Relaxed structures from a DFT study of SiF3CH3 adsorbed on Ni/Si-terminated NiSi(010) (axes b < a < c)

They can include metastable forms and reference structures, such as a clean host or a free molecule. Learned potentials proposed many of the starting structures, and made any amorphous part.

A slab (CF3H3Ni40Si41), relaxed in rev-vdW-DF2 with the first 32 atoms held:
88
Lattice="11.2008 0 0 -5.6004 10.3126 0 0 0 25" pbc="T T F"
Ni 1.742 0.04 6
Ni 7.342 0.04 6
Si -0.473 0.931 6
Si 5.128 0.931 6
Ni 1.058 2.618 6
Ni 6.659 2.618 6
Si 3.273 3.509 6
Si 8.873 3.509 6
Ni 1.742 5.196 6
Ni 7.343 5.196 6
Si -0.473 6.087 6
Si 5.128 6.087 6
Ni 1.058 7.774 6
Ni 6.659 7.774 6
Si -2.328 8.666 6
Si 3.273 8.666 6
Si 2.328 1.647 7.682
Si 7.928 1.647 7.682
Ni -1.058 2.538 7.682
Ni 4.542 2.538 7.682
Si 0.473 4.225 7.682
Si 6.073 4.225 7.682
Ni -1.742 5.117 7.682
Ni 3.858 5.117 7.682
Si -3.273 6.803 7.682
Si 2.328 6.803 7.682
Ni -1.058 7.695 7.682
Ni 4.542 7.695 7.682
Si 0.473 9.382 7.682
Si 6.073 9.382 7.682
Ni -1.742 10.273 7.682
Ni 3.858 10.273 7.682
Si 5.141 0.938 9.348
Si 8.864 3.516 9.349
Si -0.46 6.097 9.348
Si -2.337 8.673 9.348
Ni 1.746 0.048 9.355
Ni 7.349 0.049 9.357
Si -0.462 0.939 9.35
Ni 1.058 2.631 9.36
Ni 6.659 2.631 9.357
Si 3.267 3.52 9.352
Ni 1.747 5.207 9.358
Ni 7.345 5.206 9.355
Si 5.136 6.096 9.353
Ni 1.06 7.788 9.358
Ni 6.657 7.788 9.358
Si 3.268 8.672 9.354
Si 2.337 1.635 11.037
Si 7.936 1.644 11.044
Ni -1.076 2.545 11.024
Ni 4.529 2.545 11.021
Si 0.458 4.227 11.039
Si 6.072 4.22 11.042
Ni -1.728 5.128 11.016
Ni 3.879 5.13 11.036
Si -3.266 6.801 11.041
Si 2.332 6.798 11.048
Ni -1.076 7.704 11.019
Ni 4.524 7.703 11.034
Si 0.465 9.379 11.039
Si 6.067 9.377 11.043
Ni -1.721 10.281 11.023
Ni 3.877 10.282 11.028
Ni 1.741 0.072 12.585
Ni 7.336 0.075 12.583
Ni 1.056 2.65 12.57
Ni 6.664 2.653 12.585
Si 3.184 3.486 12.642
Ni 1.728 5.227 12.584
Ni 7.347 5.23 12.584
Ni 1.052 7.812 12.579
Ni 6.668 7.812 12.585
Si -0.394 0.913 12.666
Si 5.204 0.918 12.665
Si 8.799 3.491 12.672
Si -0.41 6.075 12.666
Si 5.219 6.075 12.663
Si -2.401 8.648 12.67
Si 3.185 8.65 12.669
H 0.514 3.372 15.292
F 2.479 5.812 15.482
F 3.458 3.546 16.158
C 0.626 3.805 16.298
H -0.167 4.553 16.44
Si 2.282 4.574 16.474
H 0.489 3.004 17.038
F 2.53 5.128 17.944

A slab (CF3H3Ni40Si41), relaxed in rev-vdW-DF2 with the first 32 atoms held:
88
Lattice="11.2008 0 0 -5.6004 10.3126 0 0 0 25" pbc="T T F"
Ni 1.742 0.04 6
Ni 7.342 0.04 6
Si -0.473 0.931 6
Si 5.128 0.931 6
Ni 1.058 2.618 6
Ni 6.659 2.618 6
Si 3.273 3.509 6
Si 8.873 3.509 6
Ni 1.742 5.196 6
Ni 7.343 5.196 6
Si -0.473 6.087 6
Si 5.128 6.087 6
Ni 1.058 7.774 6
Ni 6.659 7.774 6
Si -2.328 8.666 6
Si 3.273 8.666 6
Si 2.328 1.647 7.682
Si 7.928 1.647 7.682
Ni -1.058 2.538 7.682
Ni 4.542 2.538 7.682
Si 0.473 4.225 7.682
Si 6.073 4.225 7.682
Ni -1.742 5.117 7.682
Ni 3.858 5.117 7.682
Si -3.273 6.803 7.682
Si 2.328 6.803 7.682
Ni -1.058 7.695 7.682
Ni 4.542 7.695 7.682
Si 0.473 9.382 7.682
Si 6.073 9.382 7.682
Ni -1.742 10.273 7.682
Ni 3.858 10.273 7.682
Si -0.459 0.939 9.348
Si 8.863 3.517 9.348
Si -0.461 6.097 9.348
Si 3.265 8.672 9.35
Ni 1.748 0.048 9.355
Ni 7.346 0.049 9.355
Si 5.136 0.939 9.354
Ni 1.061 2.63 9.362
Ni 6.656 2.631 9.358
Si 3.269 3.516 9.354
Ni 1.748 5.206 9.357
Ni 7.345 5.206 9.357
Si 5.139 6.096 9.35
Ni 1.059 7.788 9.355
Ni 6.659 7.789 9.359
Si -2.333 8.675 9.352
Si 2.334 1.629 11.044
Si 7.938 1.643 11.041
Ni -1.077 2.546 11.017
Ni 4.526 2.544 11.035
Si 0.455 4.23 11.033
Si 6.068 4.219 11.044
Ni -1.727 5.129 11.02
Ni 3.877 5.131 11.028
Si -3.267 6.8 11.042
Si 2.334 6.804 11.043
Ni -1.074 7.703 11.022
Ni 4.526 7.703 11.026
Si 0.473 9.373 11.043
Si 6.066 9.381 11.043
Ni -1.72 10.28 11.037
Ni 3.876 10.281 11.017
Ni 1.728 0.072 12.595
Ni 7.35 0.071 12.584
Ni 1.047 2.653 12.562
Ni 6.671 2.654 12.584
Si 3.173 3.499 12.641
Ni 1.728 5.233 12.578
Ni 7.343 5.229 12.583
Ni 1.063 7.808 12.588
Ni 6.662 7.812 12.583
Si -0.411 0.915 12.666
Si 5.222 0.914 12.662
Si 8.802 3.492 12.67
Si -0.404 6.076 12.669
Si 5.212 6.075 12.663
Si -2.408 8.643 12.665
Si 3.199 8.644 12.674
H 0.726 3.171 15.307
F 2.545 0.619 15.518
F 3.714 2.849 15.973
C 0.889 2.795 16.329
Si 2.499 1.925 16.436
H 0.062 2.116 16.583
H 0.864 3.651 17.019
F 2.821 1.447 17.919

A slab (CF3H3Ni40Si41), relaxed in rev-vdW-DF2 with the first 32 atoms held:
88
Lattice="11.2008 0 0 -5.6004 10.3126 0 0 0 25" pbc="T T F"
Ni 1.742 0.04 6
Ni 7.342 0.04 6
Si -0.473 0.931 6
Si 5.128 0.931 6
Ni 1.058 2.618 6
Ni 6.659 2.618 6
Si 3.273 3.509 6
Si 8.873 3.509 6
Ni 1.742 5.196 6
Ni 7.343 5.196 6
Si -0.473 6.087 6
Si 5.128 6.087 6
Ni 1.058 7.774 6
Ni 6.659 7.774 6
Si -2.328 8.666 6
Si 3.273 8.666 6
Si 2.328 1.647 7.682
Si 7.928 1.647 7.682
Ni -1.058 2.538 7.682
Ni 4.542 2.538 7.682
Si 0.473 4.225 7.682
Si 6.073 4.225 7.682
Ni -1.742 5.117 7.682
Ni 3.858 5.117 7.682
Si -3.273 6.803 7.682
Si 2.328 6.803 7.682
Ni -1.058 7.695 7.682
Ni 4.542 7.695 7.682
Si 0.473 9.382 7.682
Si 6.073 9.382 7.682
Ni -1.742 10.273 7.682
Ni 3.858 10.273 7.682
Si -0.46 0.938 9.348
Si 3.264 3.516 9.349
Si 5.14 6.097 9.348
Si 3.263 8.673 9.348
Ni 1.748 0.049 9.357
Ni 7.346 0.048 9.355
Si 5.138 0.939 9.351
Ni 1.058 2.631 9.357
Ni 6.659 2.631 9.36
Si 8.867 3.52 9.352
Ni 1.745 5.206 9.355
Ni 7.347 5.206 9.358
Si -0.465 6.096 9.353
Ni 1.056 7.788 9.358
Ni 6.661 7.788 9.358
Si -2.332 8.672 9.354
Si 2.336 1.644 11.044
Si 7.937 1.635 11.037
Ni -1.072 2.545 11.021
Ni 4.524 2.545 11.024
Si 0.471 4.22 11.042
Si 6.059 4.227 11.04
Ni -1.721 5.129 11.036
Ni 3.873 5.128 11.016
Si -3.268 6.798 11.048
Si 2.334 6.801 11.041
Ni -1.076 7.703 11.034
Ni 4.524 7.704 11.018
Si 0.466 9.377 11.043
Si 6.066 9.38 11.038
Ni -1.724 10.283 11.028
Ni 3.879 10.281 11.023
Ni 1.736 0.075 12.583
Ni 7.342 0.072 12.585
Ni 6.657 2.65 12.57
Ni 1.063 2.653 12.585
Si 8.785 3.486 12.645
Ni 1.746 5.23 12.584
Ni 7.328 5.227 12.584
Ni 1.067 7.812 12.585
Ni 6.652 7.812 12.579
Si -0.396 0.918 12.665
Si 5.207 0.913 12.666
Si 3.197 3.491 12.671
Si -0.381 6.074 12.664
Si 5.19 6.077 12.664
Si 3.199 8.648 12.67
Si -2.416 8.65 12.669
H 5.967 3.46 15.269
F -3.142 5.791 15.486
F 8.897 3.482 16.203
C 6.081 3.894 16.274
H 5.327 4.685 16.392
Si 7.771 4.575 16.482
H 5.885 3.109 17.017
F 8.013 5.129 17.953

A slab (CF3H3Ni40Si41), relaxed in rev-vdW-DF2 with the first 32 atoms held:
88
Lattice="11.2008 0 0 -5.6004 10.3126 0 0 0 25" pbc="T T F"
Ni 1.742 0.04 6
Ni 7.342 0.04 6
Si -0.473 0.931 6
Si 5.128 0.931 6
Ni 1.058 2.618 6
Ni 6.659 2.618 6
Si 3.273 3.509 6
Si 8.873 3.509 6
Ni 1.742 5.196 6
Ni 7.343 5.196 6
Si -0.473 6.087 6
Si 5.128 6.087 6
Ni 1.058 7.774 6
Ni 6.659 7.774 6
Si -2.328 8.666 6
Si 3.273 8.666 6
Si 2.328 1.647 7.682
Si 7.928 1.647 7.682
Ni -1.058 2.538 7.682
Ni 4.542 2.538 7.682
Si 0.473 4.225 7.682
Si 6.073 4.225 7.682
Ni -1.742 5.117 7.682
Ni 3.858 5.117 7.682
Si -3.273 6.803 7.682
Si 2.328 6.803 7.682
Ni -1.058 7.695 7.682
Ni 4.542 7.695 7.682
Si 0.473 9.382 7.682
Si 6.073 9.382 7.682
Ni -1.742 10.273 7.682
Ni 3.858 10.273 7.682
Si 5.14 0.938 9.348
Si 8.864 3.514 9.349
Si -0.46 6.098 9.348
Si -2.337 8.673 9.349
Ni 1.745 0.049 9.357
Ni 7.348 0.049 9.357
Si -0.462 0.939 9.35
Ni 1.058 2.631 9.357
Ni 6.659 2.631 9.356
Si 3.266 3.52 9.351
Ni 1.747 5.206 9.358
Ni 7.345 5.205 9.355
Si 5.136 6.096 9.354
Ni 1.06 7.788 9.36
Ni 6.657 7.787 9.358
Si 3.268 8.672 9.354
Si 2.337 1.641 11.039
Si 7.935 1.645 11.045
Ni -1.076 2.544 11.025
Ni 4.528 2.545 11.019
Si 0.462 4.219 11.038
Si 6.071 4.218 11.041
Ni -1.728 5.125 11.013
Ni 3.879 5.126 11.037
Si -3.266 6.8 11.041
Si 2.336 6.798 11.047
Ni -1.077 7.705 11.022
Ni 4.526 7.703 11.034
Si 0.464 9.382 11.039
Si 6.067 9.378 11.043
Ni -1.723 10.284 11.024
Ni 3.877 10.284 11.028
Ni 1.741 0.074 12.583
Ni 7.335 0.076 12.583
Ni 1.06 2.651 12.578
Ni 6.663 2.654 12.586
Ni 1.731 5.224 12.58
Ni 7.347 5.228 12.583
Si -0.404 6.074 12.65
Ni 1.054 7.812 12.576
Ni 6.667 7.811 12.584
Si -0.393 0.915 12.666
Si 5.202 0.92 12.667
Si 3.194 3.483 12.662
Si 8.799 3.49 12.674
Si 5.219 6.072 12.662
Si -2.404 8.649 12.668
Si 3.186 8.652 12.668
H 0.132 3.785 15.282
F 2.535 5.777 15.482
F 0.264 6.745 16.168
C 0.539 3.913 16.296
H 1.286 3.125 16.466
Si 1.299 5.573 16.474
H -0.279 3.781 17.019
F 1.855 5.817 17.944

A slab (CF3H3Ni40Si41), relaxed in rev-vdW-DF2 with the first 32 atoms held:
88
Lattice="11.2008 0 0 -5.6004 10.3126 0 0 0 25" pbc="T T F"
Ni 1.742 0.04 6
Ni 7.342 0.04 6
Si -0.473 0.931 6
Si 5.128 0.931 6
Ni 1.058 2.618 6
Ni 6.659 2.618 6
Si 3.273 3.509 6
Si 8.873 3.509 6
Ni 1.742 5.196 6
Ni 7.343 5.196 6
Si -0.473 6.087 6
Si 5.128 6.087 6
Ni 1.058 7.774 6
Ni 6.659 7.774 6
Si -2.328 8.666 6
Si 3.273 8.666 6
Si 2.328 1.647 7.682
Si 7.928 1.647 7.682
Ni -1.058 2.538 7.682
Ni 4.542 2.538 7.682
Si 0.473 4.225 7.682
Si 6.073 4.225 7.682
Ni -1.742 5.117 7.682
Ni 3.858 5.117 7.682
Si -3.273 6.803 7.682
Si 2.328 6.803 7.682
Ni -1.058 7.695 7.682
Ni 4.542 7.695 7.682
Si 0.473 9.382 7.682
Si 6.073 9.382 7.682
Ni -1.742 10.273 7.682
Ni 3.858 10.273 7.682
Si 5.139 0.938 9.348
Si 3.263 3.516 9.349
Si 5.142 6.096 9.347
Si 3.266 8.674 9.349
Ni 7.346 0.05 9.356
Ni 1.746 0.051 9.358
Si -0.463 0.941 9.351
Ni 1.056 2.63 9.355
Ni 6.659 2.631 9.357
Si 8.869 3.515 9.354
Ni 1.744 5.205 9.361
Ni 7.349 5.205 9.358
Si -0.464 6.095 9.353
Ni 1.057 7.788 9.358
Ni 6.66 7.788 9.357
Si -2.335 8.673 9.351
Si 2.335 1.647 11.045
Si 7.929 1.639 11.046
Ni -1.079 2.542 11.037
Ni 4.526 2.544 11.017
Si 0.466 4.206 11.041
Si 6.063 4.221 11.039
Ni -1.725 5.125 11.034
Ni 3.878 5.127 11.017
Si -3.268 6.799 11.046
Si 2.344 6.808 11.036
Ni -1.076 7.706 11.028
Ni 4.528 7.705 11.021
Si 0.465 9.38 11.04
Si 6.068 9.377 11.04
Ni -1.725 10.284 11.024
Ni 3.876 10.283 11.023
Ni 1.74 0.074 12.582
Ni 7.336 0.07 12.586
Ni 1.072 2.653 12.596
Ni 6.65 2.652 12.584
Ni 1.752 5.228 12.562
Ni 7.33 5.229 12.583
Si -0.375 6.079 12.637
Ni 1.07 7.814 12.579
Ni 6.658 7.81 12.584
Si -0.391 0.912 12.661
Si 5.2 0.913 12.668
Si 3.21 3.49 12.671
Si 8.778 3.49 12.666
Si 5.199 6.074 12.665
Si -2.411 8.649 12.67
Si 3.202 8.651 12.674
H 2.075 5.733 15.302
F 0.286 3.159 15.523
F -0.91 5.377 15.969
C 1.915 5.359 16.326
Si 0.315 4.47 16.435
H 2.75 4.692 16.583
H 1.928 6.218 17.012
F 0 3.994 17.92
